When the NiAs-type VP(10-10) surface (space group P63/mmc) (thickness t = 13.6 Å) is calculated with MS2, the N(E) within ~0.2 eV of EF is 0.829 states/eV per atom. When alpha-SnO is calculated with r2SCAN+D3(BJ), the N(E) within ~0.2 eV of EF is 0.028 states/eV per atom. When a (111) thin film of PtNi3 (approx. thickness 8 Å, Al instead of the outermost Pt) is calculated with PBE, the N(E) within ~0.2 eV of EF is 1.441 states/eV per atom, the spin polarization P close to the Fermi level is -61.55 % and the maximum atom-resolved spin moment is 0.454 Bohr magnetons. When the ScAuGe(100) surface (space group P4/nmm) (thickness t = 4.8 Å) is calculated with PBEsol, the N(E) within ~0.2 eV of EF is 0.660 states/eV per atom.